Calculated properties

r²SCAN, quasi-harmonic to first order predicts that ZnSc2S4 thiospinel has a direction-averaged linear expansion coefficient αL(300 K) computed with the r2SCAN functional of 8.5 ×10⁻⁶ K⁻¹, a mean αL (r²SCAN, 300–1000 K) of 9.3 ×10⁻⁶ K⁻¹, a mode-averaged Grüneisen parameter at 300 K calculated with the r²SCAN functional of 1.14 and a r2SCAN thermal pressure coefficient at 300 K of 2.06 MPa/K.